Within r2SCAN meta-GGA, a vacancy of W next to interstitial H in 2H-WS2 [P63/mmc] (2H polytype, at the measured lattice, charge 0, Cs symmetry) is found to have a bond length H-S (at the defect) of 1.352 Å and a net spin moment of 1 μB.